{"compound": "iridium (Ir)", "space_group": "Fm-3m, cubic", "system": "Ir-site Sb impurity at the 60° dislocation (b = 1/2⟨110⟩), slip vector 1/2⟨110⟩ on (111), line sense along ⟨110⟩, one defect per 8.1 Å of dislocation length", "method": "DFT-PBEsol", "remark": "the same calculation in r2SCAN missed its lab check in other metals", "E_b to the dislocation, positive if attractive [eV]": 1.18}
{"compound": "silicon (Si)", "space_group": "Fd-3m, cubic", "system": "antimony replacing silicon at the Shockley partial of 90° character, Burgers vector 1/6⟨112⟩, line along ⟨110⟩, glide plane (111), core structure: glide set, with the single-period reconstruction, one defect per 15.4 Å of line", "method": "HSE06 on r²SCAN geometries", "remark": "the same calculation in r2SCAN missed its lab check", "defect–dislocation interaction energy at defect charge q = +1, with attraction counted as positive [eV]": 0.28}
{"compound": "molybdenum (Mo)", "space_group": "Im-3m, cubic", "system": "substitutional V on the Mo site at the 1/2⟨111⟩ screw dislocation, 1/2⟨111⟩ dislocation, line along ⟨111⟩, one defect every 8.1 Å along the dislocation", "method": "RPBE on PBEsol geometries", "remark": "the same calculation in r2SCAN missed its lab check in other metals; only the best place tried, as it's hardly bound or is repelled", "E_b to the dislocation, positive if attractive [eV]": 0.03}
{"compound": "silicon carbide (SiC)", "space_group": "P6_3mc, hexagonal", "system": "B_C at the C core of the Frank partial bounding an intrinsic stacking fault, 4H, 1/4[0001] Burgers vector, ⟨11-20⟩ line, (0001) fault, lowest core configuration found, one defect per 12.3 Å of dislocation line", "method": "HSE06 on r²SCAN geometries", "remark": "the same calculation in r2SCAN missed its lab check in Si", "defect–dislocation interaction energy at E_F = E_g/2 above the VBM, attraction counted as positive, charge 0 at the core and -1 in bulk [eV]": 2.24, "defect–dislocation interaction energy at defect charge q = 0, with attraction counted as positive [eV]": 3.22, "defect–dislocation interaction energy at defect charge q = -1, with attraction counted as positive [eV]": 2.03}
{"compound": "tungsten (W)", "space_group": "Im-3m, cubic", "system": "copper replacing tungsten at the 71-degree mixed (1/2)⟨111⟩ dislocation, slip vector 1/2⟨111⟩ on (110), line sense along ⟨111⟩, one defect per 8.2 Å of dislocation length", "method": "DFT-PBEsol", "remark": "the same calculation in r2SCAN missed its lab check", "E_b to the dislocation, positive if attractive [eV]": 1.31}
{"compound": "gallium nitride (GaN)", "space_group": "P6_3mc, hexagonal", "system": "Mg_Ga at an a-type edge threading dislocation, Burgers vector 1/3⟨11-20⟩, line along [0001], glide plane (1-100), core structure: 5/7 ring, one defect per 10.4 Å of line", "method": "HSE06 on r²SCAN geometries", "remark": "the same calculation in r2SCAN missed its lab check in Si; an atom probe ranks the edge and mixed cores the other way", "dislocation binding energy for a Fermi level 1.6 eV above the valence band maximum, positive if attractive [eV]": 1.03, "dislocation binding energy for a Fermi level 2.8 eV above the valence band maximum, positive if attractive [eV]": 0.81}
{"compound": "titanium (Ti)", "space_group": "P6_3/mmc, hexagonal", "system": "Ti-site Cr at an ⟨a⟩ edge dislocation of the prismatic slip system, 1/3⟨11-20⟩(1-100) slip system, line direction ξ = [0001], 1 defect per 9.2 Å of line length", "method": "DFT-PBEsol", "remark": "the same calculation in r2SCAN missed its lab check in other metals", "E_b to the dislocation, positive if attractive [eV]": 0.78}
{"compound": "gallium arsenide (GaAs)", "space_group": "F-43m, cubic", "system": "Mn_Ga at the As core of the 90° Shockley partial dislocation, Burgers vector 1/6⟨112⟩, line along ⟨110⟩, glide plane (111), core structure: glide set, with the double-period reconstruction, one defect per 16.0 Å of line", "method": "HSE06 on r²SCAN geometries", "remark": "the same calculation in r2SCAN missed its lab check in Si; includes the potential of a charged line, which depends on the cell", "dislocation binding energy for a Fermi level 0.25 eV above the valence band maximum, positive if attractive [eV]": 0.78, "dislocation binding energy for a Fermi level 1.11 eV above the valence band maximum, positive if attractive [eV]": 0.78}
{"compound": "rhodium (Rh)", "space_group": "Fm-3m, cubic", "system": "helium interstitial at the 60-degree dislocation with a 1/2⟨110⟩ Burgers vector, slip vector 1/2⟨110⟩ on (111), line sense along ⟨110⟩, one defect per 8.0 Å of dislocation length", "method": "DFT-PBEsol", "remark": "the same calculation in r2SCAN missed its lab check in other metals", "E_b to the dislocation, positive if attractive [eV]": 1.63}
{"compound": "Al", "space_group": "Fm-3m", "system": "interstitial H at the 1/2⟨110⟩ 60° dislocation, Burgers vector 1/2⟨110⟩, line along ⟨110⟩, glide plane (111), one defect per 8.5 Å of line", "method": "r²SCAN on PBEsol geometries", "remark": "this method missed its lab check", "E_b to the dislocation, positive if attractive [eV]": 0.21}
{"compound": "C", "space_group": "Fd-3m", "system": "Sn on C's site at the perfect 60° dislocation, Burgers vector 1/2⟨110⟩, line along ⟨110⟩, glide plane (111), core structure: glide set, with a 5/7 ring and its core atoms paired along the line, one defect per 10.1 Å of line", "method": "dielectric-dependent r²SCAN hybrid on r²SCAN geometries", "remark": "the same calculation in r2SCAN missed its lab check in Si", "defect–dislocation interaction energy at defect charge q = 0, with attraction counted as positive [eV]": 7.94}
{"compound": "germanium (Ge)", "space_group": "Fd-3m, cubic", "system": "bismuth replacing germanium at the Shockley partial of 30° character, Burgers vector 1/6⟨112⟩, line along ⟨110⟩, glide plane (111), core structure: glide set, with its core atoms paired along the line, one defect per 16.1 Å of line", "method": "DFT-r2SCAN", "remark": "this method missed its lab check in Si", "dislocation binding energy for a Fermi level 0.09 eV above the valence band maximum, positive if attractive [eV]": 0.29, "dislocation binding energy for a Fermi level 0.23 eV above the valence band maximum, positive if attractive [eV]": 0.32}
{"compound": "cobalt (Co)", "space_group": "P6_3/mmc, hexagonal", "system": "Nb replacing Co at the 1/3⟨11-20⟩(0001) edge dislocation, dislocation with 1/3⟨11-20⟩ Burgers vector on the (0001) slip plane, line parallel to ⟨1-100⟩, supercell length 8.7 Å per defect along the line", "method": "r²SCAN on RPBE geometries", "remark": "this method missed its lab check in other metals; this method wrongly puts fcc cobalt below hcp", "E_b to the dislocation, positive if attractive [eV]": 0.36}
{"compound": "cadmium telluride (CdTe)", "space_group": "F-43m, cubic", "system": "Te-site O at a perfect (undissociated) screw dislocation, Burgers vector 1/2⟨110⟩, line along ⟨110⟩, core structure: shuffle set, in the middle of a six-membered ring, one defect per 18.5 Å of line", "method": "DFT-r2SCAN", "remark": "this method missed its lab check in Si", "defect–dislocation interaction energy at defect charge q = 0, with attraction counted as positive [eV]": 0.56}